| compound | symmetry | case | functional | E<sub>surf</sub> [J/m2] |
|---|---|---|---|---|
| Ca1 Li1 P1 | Pnma, no. 62 | (010) surface | r2SCAN meta-GGA | 0.9 |